Computed values

Compound & Space group & Case & Theory & Remark & Calculated E$_g$ [eV] \\
\hline
TaNbW$_3$(1 1 0) slab & I4mm, no. 107 & 9.1 Å thick film & PBEsol & - & 0.0 \\
HfMoC & P3m1, no. 156 & - & PBE & - & 0.0 \\
strontium carbonate & Pnma, no. 62 & - & PBEsol+D3(BJ) & doubtful: it relaxed to a cell whose proportions differ from the given one's by over 8% & 4.6 \\
Pb3Se2Te & C2/c & (010) surface, 19.8 Å film & HSE06 & - & 0.8 \\